ordered Mg$_7$Ga$_{0.5}$Al$_{0.5}$ (space group P$\bar{6}$m2) / r2SCAN / volume: 21.5 Å^3/atom